Calculations on intermetallic RhPt(1 1 0) in No. 123 (5.8 Å film) with MACE-MPA-0 (machine-learned potential) yield a specific surface energy of 2.0 J m⁻².
Calculations on the (110) surface of B2 AlPt in Pm-3m (6.5 Å film) with PBE (remark: doubtful: it includes the strain energy of another functional's geometry) yield a specific surface energy of 1.1 J m⁻².
With PBEsol, we obtain for wurtzite aluminum phosphide(11-20) in No. 186 (3.9 Å film) a specific surface energy of 0.8 J m⁻².
Calculations on bcc iron(0 0 1) in No. 229 (12.7 Å film) with MEAM (force field) yield a specific surface energy of 2.5 J m⁻². Experimentally, Fe (δ, Im-3m) has a mean surface energy of 2.22 J/m² (high temperature, near melting point).
Calculations on a (1 0 0) slab of Li2CaSiO4 (lithium calcium silicate) in No. 121 (12.6 Å film) with PET-MAD-S 1.6+D3(BJ) (machine-learned potential) yield a specific surface energy of 1.4 J m⁻².
With PBE, we obtain for intermetallic AgCuPdSn(1 0 0) in No. 31 (9.0 Å film) (remark: doubtful: it includes the strain energy of another functional's geometry) a specific surface energy of 0.7 J m⁻².
Calculations on the (110) surface of RhPtPb4 in Cmme (5.1 Å film) with PBE yield a specific surface energy of 0.5 J m⁻².
With rev-vdW-DF2, we obtain for hcp lead(10-10) (14.9 Å film) a specific surface energy of 0.4 J m⁻². When Pb (fcc, Fm-3m) is measured, the mean surface energy is 0.56 J/m².
Calculations on K2PtCl6-type rubidium hexachlorotitanate(1 1 1) (5.7 Å film) with PBEsol yield a specific surface energy of 0.1 J m⁻².
With PBEsol+D3(BJ)+U, we obtain for the (010) surface of Mg3Zn2O5 in Immm (8.6 Å film) (remark: doubtful: it includes the strain energy of another functional's geometry) a specific surface energy of 1.5 J m⁻².
Calculations on cubic strontium fluoride(1 1 1) in No. 225 (13.2 Å film) with LDA (remark: doubtful: it includes the strain energy of another functional's geometry) yield a specific surface energy of 0.5 J m⁻². Experimentally, the (111) surface of SrF2 (Fm-3m) has a surface energy of 0.356 J/m² (single crystal, (111) face, cleavage).
With PBE, we obtain for the (10-10) surface of VN in P63/mmc (4.8 Å film) a specific surface energy of 2.1 J m⁻².